DFT results

La<sub>2</sub>Na<sub>2</sub>Th<sub>5</sub> in P-3m1, trigonal | r2SCAN+rVV10 | formation energy per atom 0.03 eV/atom
K3CaY3Sc6Ni6Bi8Se3 in P3m1 | r2SCAN+rVV10 | formation energy per atom -0.97 eV/atom